When Fe2CoPd [P4/mmm] is calculated with LDA, the average DOS within approximately ±0.4 eV of the Fermi level is 0.902 states/eV per atom, the spin polarization near EF is -59.10 % and the largest atomic spin magnetic moment is 2.869 μ_B.

When hexagonal intermetallic Pd7AuIn4 [No. 187] (pressure: 8 GPa) is calculated with GGA-PBEsol, the average DOS within approximately ±0.4 eV of the Fermi level is 0.351 states/eV per atom.

When orthorhombic vanadium tungsten oxide (VWO5) [No. 31] (in the SnWO5 lattice) is calculated with GGA-PBE (remark: doubtful), the average DOS within approximately ±0.4 eV of the Fermi level is 0.191 states/eV per atom and the spin polarization near EF is 73.92 %.

We ran PBE+rVV10L on Fe [I4/mmm] and found that its average DOS within approximately ±0.4 eV of the Fermi level is 1.273 states/eV per atom and its largest atomic spin magnetic moment is 1.544 μ_B. Experimentally, Fe (γ (fcc)) has an ordered moment of 0.7 μB (for Fe, precipitates in fcc copper, 1.5-4.6 K, neutron diffraction).

When Co2Pt3Si10 [I4/mmm] (+2.4% biaxial strain in the (001) plane, other dimensions held) is calculated with GGA-PBEsol, the average DOS within approximately ±0.4 eV of the Fermi level is 0.203 states/eV per atom, the energy difference ΔE with respect to the unstrained lattice is 17.19 meV per atom and the average of the two in-plane principal stresses (tension taken as positive) is 7.490 GPa.

We ran GGA-PBEsol on monoclinic Ti7HfSi7Ge [No. 6] (pressure: 4.5 GPa) and found that its average DOS within approximately ±0.4 eV of the Fermi level is 0.372 states/eV per atom.

We ran r²SCAN on monoclinic Ti8Si5Ge3 [No. 10] ((001) biaxial strain, ε = +3%) and found that its average DOS within approximately ±0.4 eV of the Fermi level is 0.527 states/eV per atom.

When Ir2NbMoO8 [Pm] is calculated with GGA-PBEsol (remark: doubtful: the run may have ended in a false, metastable or unconverged electronic or spin state), the average DOS within approximately ±0.4 eV of the Fermi level is 0.602 states/eV per atom and the largest atomic spin magnetic moment is 0.002 μ_B.

When monoclinic intermetallic Au2CuSn3 [No. 12] (-3.6% (100) biaxial strain, out-of-plane dimension fixed) is calculated with GGA-PBEsol, the average DOS within approximately ±0.4 eV of the Fermi level is 0.340 states/eV per atom, the energy difference ΔE with respect to the unstrained lattice is 40.72 meV per atom and the average of the two in-plane principal stresses (tension taken as positive) is -9.329 GPa.

We ran r²SCAN on trigonal hafnium niobium nitride (Hf5NbN6) [No. 164] ((0001) biaxial strain, ε = -0.5%) and found that its average DOS within approximately ±0.4 eV of the Fermi level is 0.303 states/eV per atom, its energy difference ΔE with respect to the unstrained lattice is 1.031 meV per atom and its average of the two in-plane principal stresses (tension taken as positive) is -2.528 GPa.

When trigonal Ge4Si5C3 [No. 156] (pressure: 6 GPa) is calculated with PBE+D3(BJ) (remark: doubtful), the average DOS within approximately ±0.4 eV of the Fermi level is 0.163 states/eV per atom.

When PtSi5C5Sn [P3m1] (+2.4% uniaxial strain along [1-100], other dimensions held) is calculated with GGA-PBEsol, the average DOS within approximately ±0.4 eV of the Fermi level is 0.134 states/eV per atom, the energy difference ΔE with respect to the unstrained lattice is 6.924 meV per atom and the uniaxial normal stress (compression negative) is 7.499 GPa.